We ran PBE+D3(BJ) on rhombohedral ordered Cd0.5Zn0.5Te0.75Se0.25 (R3m, No. 160) (remark: doubtful: it includes the strain energy of another functional's geometry) and found that its alloy formation enthalpy from the R3m parent compounds CdZnTe2 and CdZnSe2 is 32.31 meV atom⁻¹.